Simulation summary

* dissociative electron attachment to gas-phase RhClBr2 yielding Cl⁻ and RhBr2: PBE0-D3(BJ)//ωB97X-D3(BJ) (remark: not checked against measurements; a ground state's spin is unsure) thermochemical threshold energy at 0 K -1.38 eV
* the gas-phase ion-pair formation e⁻ + SeH(NEtMe) → SeH⁻ + NEtMe⁺ (rearranged) + e⁻: B2GP-PLYP-D3(BJ)//ωB97X-D3(BJ) (remark: not checked against measurements) thermochemical threshold energy at 0 K 5.09 eV